Calculated properties

InSn (Pm-3m) was studied in DFT-r2SCAN (remark: doubtful: it includes the strain energy of another functional's geometry), where its relative energy E_rel (reference: C222 structure) equals 61.51 meV per atom.